DFT results

Formula, Space group, System, Method, Remark, Strain normal to the (001) plane [%]
tetragonal titanium hydride, -, +1.6% biaxial strain in the (001) plane, r²SCAN, -, -1.738
Ge4 Pb1, I-4m2, +2.4% biaxial strain in the (001) plane, GGA-PBEsol, -, -2.232
cooperite (platinum(II) sulfide), -, -1% biaxial strain in the (001) plane, GGA-PBEsol, -, 0.866
Ni3Cu3Sn2, Pmm2, -0.5% biaxial strain in the (001) plane, GGA-PBE, doubtful, 0.653
CdTeMoO6, P-421m, +2.4% biaxial strain in the (001) plane, PBE+D3(BJ), -, -1.702
Ge1 Mo1 Si1, I4mm, -1% biaxial strain in the (001) plane, GGA-PBEsol, -, 0.460
HfGeO4 (hafnium germanate), P-421m, +2.4% biaxial strain in the (001) plane, GGA-PBEsol, -, -1.431
Ge2 Hf1 O8 Zr1, I-4, -0.8% biaxial strain in the (001) plane, GGA-PBE, -, 0.681
stannite Cu2HgGeS4, -, +1.5% biaxial strain in the (001) plane, r²SCAN, -, -2.006
Ba1 O6 Sr1 Ti2, P4/mmm, +1% biaxial strain in the (001) plane, GGA-PBEsol, -, -0.623
Ge2 Si2 V1 W1, P4/mmm, +1% biaxial strain in the (001) plane, r²SCAN, -, -0.403
ZrTiO4 (zirconium titanate), I-4m2, +2% biaxial strain in the (001) plane, GGA-PBE, -, -2.447